| Crystal | Case | Functional | Remark | Result |
|---|---|---|---|---|
| amorphous Ga-Zn-O with Ga:Zn = 1:2 | O atom (of those within 4 Å) whose 1s level changes most at an O vacancy (charge +2) | r2SCAN with a full core hole | such values missed their lab check; a learned potential made the glass; most sites include a lasting rearrangement of the glass | shift of the centroid of the O K-edge absorption (relative to the same atom without the defect, mean over 31 sites) -0.05 eV; shift of the centroid of the O K-edge absorption (relative to the same atom without the defect, lowest of 31 sites) -0.74 eV; shift of the centroid of the O K-edge absorption (relative to the same atom without the defect, highest of 31 sites) 0.55 eV; scatter (1σ) of the shift of the centroid of the O K-edge absorption (over 31 sites) 0.25 eV; shift of the centroid of the O K-edge absorption (relative to the same atom without the defect, mean over the 5 sites where it's bonded to 2 Ga and 1 Zn) -0.06 eV; shift of the centroid of the O K-edge absorption (relative to the same atom without the defect, mean over the 4 sites where it's bonded to 2 Ga and 2 Zn) -0.08 eV |
| amorphous In-Ga-Zn oxide (In:Ga:Zn = 3:1:1) | hydroxyl's O at interstitial H (charge +1) | r2SCAN with a full core hole | such values missed their lab check; a learned potential made the glass; some sites aren't minima in HSE06; some sites include a lasting rearrangement of the glass | shift of the centroid of the O K-edge absorption (relative to the same atom without the defect, mean over 32 sites) 0.98 eV; shift of the centroid of the O K-edge absorption (relative to the same atom without the defect, lowest of 32 sites) 0.59 eV; shift of the centroid of the O K-edge absorption (relative to the same atom without the defect, highest of 32 sites) 1.60 eV; scatter (1σ) of the shift of the centroid of the O K-edge absorption (over 32 sites) 0.21 eV; shift of the centroid of the O K-edge absorption (relative to the same atom without the defect, mean over the 5 sites where it's bonded to 2 In and 1 Zn) 1.02 eV; shift of the centroid of the O K-edge absorption (relative to the same atom without the defect, mean over the 13 sites where it's bonded to 3 In) 0.96 eV |
| amorphous indium gallium zinc oxide with an atomic ratio of In:Ga:Zn = 1:4:1 | O atom (of those within 4 Å) whose 1s level changes most at an O vacancy (charge +2) | r2SCAN with a full core hole | such values missed their lab check; a learned potential made the glass; most sites include a lasting rearrangement of the glass | shift of the centroid of the O K-edge absorption (relative to the same atom without the defect, mean over the 3 sites where it's bonded to 1 Ga and 2 Zn) 0.11 eV; shift of the centroid of the O K-edge absorption (relative to the same atom without the defect, mean over the 3 sites where it's bonded to 2 In and 2 Ga) -0.18 eV; shift of the centroid of the O K-edge absorption (relative to the same atom without the defect, mean over the 5 sites where it's bonded to 1 In and 2 Ga) 0.18 eV; shift of the centroid of the O K-edge absorption (relative to the same atom without the defect, mean over the 3 sites where it's bonded to 1 In, 1 Ga and 1 Zn) -0.32 eV |
| amorphous indium gallium zinc oxide with an atomic ratio of In:Ga:Zn = 1:2:1 | O atom (of those within 4 Å) whose 1s level changes most at an O vacancy (charge +2) | r2SCAN with a full core hole | such values missed their lab check; a learned potential made the glass; some sites aren't minima in HSE06; some sites include a lasting rearrangement of the glass | shift of the centroid of the O K-edge absorption (relative to the same atom without the defect, mean over the 3 sites where it's bonded to 3 Ga) -0.09 eV; shift of the centroid of the O K-edge absorption (relative to the same atom without the defect, mean over the 3 sites where it's bonded to 2 In and 1 Ga) 0.07 eV; shift of the centroid of the O K-edge absorption (relative to the same atom without the defect, mean over the 3 sites where it's bonded to 1 In and 2 Ga) -0.27 eV; shift of the centroid of the O K-edge absorption (relative to the same atom without the defect, mean over the 4 sites where it's bonded to 1 In, 2 Ga and 1 Zn) -0.30 eV |
| amorphous In-Ga-O with In:Ga = 1:2 | hydroxyl's O at interstitial H (charge +1) | LAK with a full core hole on r2SCAN geometries | such values missed their lab check; a learned potential made the glass; some sites aren't minima in HSE06; some sites include a lasting rearrangement of the glass | shift of the centroid of the O K-edge absorption (relative to the same atom without the defect, mean over the 10 sites where it's bonded to 1 In and 1 Ga) 0.99 eV; shift of the centroid of the O K-edge absorption (relative to the same atom without the defect, mean over the 4 sites where it's bonded to 1 In and 2 Ga) 0.91 eV |